Computed values

Calculations on the reaction O-H* + (O)2GaMe* → (O)3Ga* + CH4 (later ligand exchange; following O-H* + GaMe3 → O-GaMe2* + CH4 and then O-H* + O-GaMe2* → (O)2GaMe* + CH4; the grafted Ga is bonded to two O and one OH of the surface) on hydroxylated α-Al2O3(0001) surface bearing 15.3 bridging OH per nm² (1.37 nm² supercell) with r2SCAN+rVV10 yield a slab HOMO energy vs. vacuum after reaction (any gas-phase product removed) of -5.84 eV, a lowest unoccupied energy level of the product slab with respect to vacuum, without any gaseous by-product of -0.75 eV and an outward dipole moment change Δμ per cell after the reaction step, relative to the surface before it, excluding any gas-phase product of -0.07 e Å.
Calculations on the reaction MoCp2Cl2* → MoCp2Cl* + Cl* on Mo(110) precovered with 9.1 NH per nm² (1.75 nm² cell) with harmonic transition-state theory on rev-vdW-DF2 (remark: this method missed its lab check on clean surfaces' barriers; the layer rearranges into a higher form than its reference, and a lower one may exist; an adsorbed state may be short-lived; the layer has a lower arrangement that the search missed; may be too fast, as any rise to the separated fragments isn't counted) yield a log10 k_fwd (s⁻¹) at 200 °C of 12.0, a log10 k_fwd (s⁻¹) at 300 °C of 12.2 and a log10 k_fwd (s⁻¹) at 400 °C of 12.3.
Calculations on a surface C atom (bonded to 3 Si, and to Ga of the adsorbate; level with the adsorbate-free surface's top heavy atom) beside reacted GaMe3 (split into C2H6Ga (on C) and CH3 (on Si)) on bare 4H-SiC(11-20) (adsorbate coverage of 0.93 per nm²) with r2SCAN on r2SCAN+rVV10 geometries (remark: other products may be lower) yield a ground-state q_Bader(C) of -2.47 e and a final-state Bader charge of C, including the core-hole charge of -2.22 e.
Calculations on a C atom (in C4H12N2Sb; bonded to 3 H and N; one of 4 alike) of the adsorbed product of the step N-H* + Sb(NMe2)3 → N-Sb(NMe2)2* + HNMe2 on β-Si3N4(0001) surface with 6.0 NH2 and 6.0 NH groups per nm² (adsorbate coverage of 0.67 per nm²) with HSE06 ΔSCF on r2SCAN+rVV10 geometries (remark: its lab check passed, but had no case like this; the product may have lower forms; less sure, as electrons probably drifted into a level that the hole pulls down) yield a C 1s binding energy (referenced to the vacuum level of the adsorbate-free surface, calibrated to one measured line) of 289.72 eV.
With r2SCAN ΔSCF on r2SCAN+rVV10 geometries, we obtain for a C atom (bonded to 3 H and Si; one of 2 alike) of intact adsorbed SiMe2(NMe2)2 on amorphous HfO2 with 6.7 F per nm² (coverage 0.84 per nm²) (remark: not checked against measurements; one small patch, and a learned potential made the glass; the surface is metastable, as it has a lower form) a C 1s binding energy shift relative to C bonded to 3 H and one Si in gas-phase SiMe2(NMe2)2 of 0.93 eV, an initial-state shift ΔE_init(C 1s) relative to C bonded to 3 H and Si in a free SiMe2(NMe2)2 molecule of 1.85 eV and a final-state contribution to the C 1s binding-energy shift relative to C bonded to 3 H and Si in gas-phase SiMe2(NMe2)2 of -0.92 eV.
With r²SCAN, we obtain for an O atom (bonded to 2 In and 1 Ga; 2.63 Å from the defect) at an O vacancy holding two H (charge +2; as one H on metal and a hydroxyl; the missing O was bonded to 3 In and 1 Ga; nearest metals In at 2.1 Å, In at 2.2 Å, Ga at 2.4 Å, In at 2.4 Å and Ga at 3.7 Å) in a-InGaZnO (In:Ga:Zn = 3:2:1) (remark: not checked against measurements; a learned potential made the glass; without the cell's charged background, about 0.2 eV higher per unit of positive charge; with the core hole its sign may differ) an initial-state O 1s core-level shift (CLS) from the mean O binding energy in the defect-free film of -0.44 eV and an O 1s binding energy shift in the initial-state approximation, relative to the same atom without the defect of 0.18 eV.
Calculations on the reaction Sc(N(CH3)2)3* → Sc(CH3NCH2)(N(CH3)2)2* + H* on Al/Sc-terminated Al3Sc(111) precovered with 3.4 N(CH3)2 per nm² (2.03 nm² cell) with RPBE//rev-vdW-DF2 (remark: the surface itself rearranges; the layer rearranges into a higher form than its reference, and a lower one may exist) yield a TS energy vs. gas-phase reactant of 2.98 eV and a TS energy shift, covered minus clean surface, gas-referenced of 2.81 eV.
Calculations on a pair made of an Al substitutional on Ga and a vacant Ga site in indium gallium zinc oxide InGaZnO4 (space group No. 10) (Ga and Zn ordered in rows, charge -3, C1 symmetry, local vibrational mode: the 2nd highest of 2 found about its light atoms, mostly of atoms other than the defect's Al) with r²SCAN (remark: its lab check passed, but had no case like this; may lie within the host's longitudinal optical band) yield a harmonic vibrational frequency of 713 cm^-1.
With a mean-field microkinetic model on r2SCAN+rVV10//rev-vdW-DF2 (worse than guessing on published processes), we obtain for [CuI]3 + HCHO thermal ALD of Cu on an Cu(111) substrate (doses: 10 Pa for 2 s then 100 Pa for 10 s, with 5 s purges) (remark: this model missed its lab check; growth may be false or begin too cold, as the functionals may put it too far downhill; unlimited, CVD-like growth from an endless supply of gas) a net Cu deposition per ALD cycle at 400 °C of 0.30 atoms/nm².
Calculations on an O atom (bonded to 2 Ga and 1 Zn; 3.65 Å from the defect) at interstitial H (charge -1; as a hydroxyl; nearest metals Ga at 2.4 Å, Ga at 2.6 Å, Zn at 2.7 Å, Ga at 3.0 Å and Ga at 3.2 Å) in amorphous Ga-Zn oxide (Ga:Zn = 5:1) with LAK on r2SCAN geometries (remark: such values missed their lab check; a learned potential made the glass; metals trap two of the electrons; includes a lasting rearrangement of the glass) yield a ¹⁷O C_Q of 5.14 MHz.
With PBEsol on HSE06 geometries, we obtain for a Ru substitutional on Al in aluminum nitride AlN (charge +2, spin 1/2, about Cs symmetry, nucleus: Al with 4 N at 1.86 to 1.96 Å, 3.05 Å from the atom with the most spin, mean of 2 alike) (remark: the isotropic part lacks core polarization) a ²⁷Al Fermi contact coupling A_iso of 4.95 MHz and a ²⁷Al dipolar hyperfine coupling b (A_∥ = a_iso + 2b) of 1.15 MHz.
With r²SCAN, we obtain for an O atom (bonded to 3 Ga at 1.86 to 2.13 Å) in a-Ga2O3 (quenched, defect-free, sample ID 7) (remark: such values missed their lab check; a learned potential made the glass) a ¹⁷O C_Q of 4.99 MHz and a η_Q of 0.55.
With r2SCAN+rVV10, we obtain for the reaction Se-Se + H2 → Se-H + H-Se of one molecule with one Se-Se bond in GeSe2 (amorphous) (at one 2.34 Å bond picked as typical, with the attacked Se bonded to 1 Se and 1 Ge, and the leaving Se to 1 Se and 1 Ge at an angle of 102° to the bond, at the transition state) (remark: a learned potential made the glass; other bonds change too) a net charge on the attacked Se by Bader partitioning of -0.15 e, a Bader effective charge of the departing Se atom of -0.52 e, a Bader charge of the molecule-derived attacking H of -0.11 e and an atoms-in-molecules (AIM) net charge of the transferred hydrogen of 0.09 e.
With binary-encounter-Bethe (BEB) theory on G0W0 levels//ωB97X-D3(BJ), we obtain for gaseous P(OEt) (name: ethoxophosphorus) (remark: not checked against measurements) an electron energy at which the ionization cross section peaks of 72 eV.
With r2SCAN+rVV10, we obtain for the etch step *GaBr2 + HBr(g) → *GaBr2-Br + H (on 1 P), where Br is shared with Ga (HBr splitting its H-Br bond; once the site has reacted with 2 HBr) on clean GaP(110) slab (1.25 nm² surface cell) a r(Ga–Br) for the newly formed bond, product of 2.43 angstrom.
With LAK ΔSCF on r2SCAN geometries, we obtain for an O atom (bonded to 1 Ti at 1.95 Å and 2 Zr at 1.99 to 2.49 Å; 2.8 Å from the defect's centre; 2.0 Å into the monoclinic ZrO2(010) from the electrode's outer plane) at F on N's site (in the electrode's outer plane) in a stack of monoclinic ZrO2(010) between TiN(001) electrodes with 5.5 more O per nm² (remark: atoms' shifts narrowly missed their lab check; one small model of the interface; the oxide's binding energies are probably too high) an O 1s CEBE (zero at E_F, scale calibrated to one measured line) of 529.64 eV.